Computed values

LiNbO3-type zinc metatitanate [R3c, no. 161] (+2.25% shear, axes [0001] and [1-100]) was studied in HSE06, where its mean distance to the closest neighbouring atom equals 1.883 Å, its shortest bond length from Ti to its first coordination sphere equals 1.845 Å and its largest Ti–ligand distance in the first coordination shell equals 1.857 Å.
MnTiW2 [P4/nmm, no. 129] was studied in WC, where its average volume per atom equals 14.3 A^3/atom.